DFT results

SiSb3 (R-3m, rhombohedral) was studied in MS2, where its formation energy equals 0.24 eV per atom.

Within PBEsol, CdBi2O4 (C2/m, monoclinic) is found to have a formation energy of -1.10 eV per atom.

Within PBEsol, ordered Sr0.5Ca0.5Y2O4 (Amm2, orthorhombic) is found to have a formation energy of -3.44 eV per atom.

Within MACE-MPA-0 (machine-learned potential), Al7NSb6 (I-4m2, tetragonal) is found to have a formation energy of -0.12 eV per atom.

Within PBEsol, Pb3Cd3SSe5 (P3m1, trigonal) is found to have a formation energy of -0.51 eV per atom.

Within r2SCAN, ordered Sn0.5Ge0.5O2 (I-4m2, tetragonal) is found to have a formation energy of -1.70 eV per atom.

Within SevenNet-l3i5 (machine-learned potential), RbKInSb (P-6m2) is found to have a formation energy of -0.34 eV per atom.

Within PBEsol, ordered MgS0.2Se0.2Te0.6 (R3m, rhombohedral) is found to have a formation energy of -0.98 eV per atom.